DFT results

| Formula | Space group | Case | Theory | Remark | Electron affinity [eV] |
|---|---|---|---|---|---|
| (11-20) LiCuHBr surface | R3m | film thickness 7.5 Å | PBEsol | - | 2.79 |
| InGaS2 | P-3m1 | 2D sheet, 1L | r2SCAN+D4 | doubtful | 4.40 |